{"formula": "lead diiodide", "case": "isolated sheet", "xc": "HISS", "electron affinity [eV]": 3.82}
{"formula": "pyrite-type lead(IV) oxide(001) surface", "sg": "Pa-3", "case": "5.4 Å thick layer", "xc": "r²SCAN+rVV10", "electron affinity [eV]": 6.81}
{"formula": "ScTiTaO6(100) surface", "sg": "P4_2nm", "case": "4.7 Å thick layer", "xc": "HSE06", "electron affinity [eV]": 3.95}
{"formula": "GaAl2N3", "case": "film, in (010) orientation,, parent-cubic {110} orientation, with a thickness of about 14 Å", "xc": "PBEsol", "electron affinity [eV]": 3.39}